orthorhombic tin telluride [Pnma] (+2.4% biaxial strain in the (100) plane, other dimensions held) was studied in rev-vdW-DF2, where its strain energy equals 8.162 meV per atom and its ⟨σ_∥⟩ (tension positive) equals 1.617 GPa.

Within PBEsol, cubic DyAgCu4 [F-43m] (-2% biaxial strain in the (111) plane) (remark: doubtful: the reference from which the result counts may be unsound) is found to have a strain energy of -13.30 meV per atom.